Task: estimate the r2SCAN+rVV10 result for an M-phase (P21/c) ZrO2 (001) film with 6 layers of metal ions and vacuum on both sides (clean slab) (remark: not checked against measurements).
Answer: surface energy per unit area (mean of both faces) 1.8 J/m², energy difference E − E_m (m: bulk monoclinic P21/c phase) 509.8 meV per cation and magnitude of the vacuum potential step across the slab 0.00 eV

Q: What does r2SCAN on r2SCAN+rVV10 geometries give for a free-standing (110) slab of polar orthorhombic (Pca21) Hf0.5Zr0.5O2 with 8 cation layers ([001] polar axis, layer-by-layer Hf/Zr ordering, biaxial strain ε = +3%, adsorbate-free) (remark: not checked against measurements)?
A: The surface energy per unit area (mean of both faces, relative to the equally strained crystal) is 1.6 J/m², the total energy minus that of the strain-free bulk P21/c structure is 597.9 meV per cation, the total energy of the uncleaved crystal at matching strain relative to that of undeformed monoclinic bulk (space group P21/c) is 118.9 meV per cation and the magnitude of the vacuum potential step across the slab is 0.00 eV.

Q: What does r2SCAN on r2SCAN+rVV10 geometries give for an unsupported (001) thin film of I41/amd anatase TiO2 with a thickness of 3 metal-atom layers (clean slab) (remark: not checked against measurements)?
A: The surface energy per unit area (mean of both faces) is 1.2 J/m² and the magnitude of the vacuum potential step across the slab is 0.00 eV.

Task: estimate the LDA on r2SCAN+rVV10 geometries result for a free-standing (011) slab of polar orthorhombic (Pca21) HfO2 with 6 cation layers (polarized along c, with F⁻ adsorbates on the positive surface and fluorine substituted for oxygen on the negative, each at a coverage of 1 per 37 Å²) (remark: not checked against measurements).
Answer: surface energy per unit area (mean of both faces, relative to the crystal and free HF and H2O at 0 K) 1.1 J/m², energy measured from bulk monoclinic (P21/c) and reservoirs of free HF and H2O at 0 K 489.9 meV per cation, parent bulk phase energy with the monoclinic (P21/c) bulk set to zero 48.6 meV per cation, per-pair energy of placing charges on the bare film's surfaces by reaction with HF and elimination of H2O (negative means energetically favourable) -4.396 eV and electron potential energy in vacuum outside the positive polar surface minus that outside the negative one 1.80 eV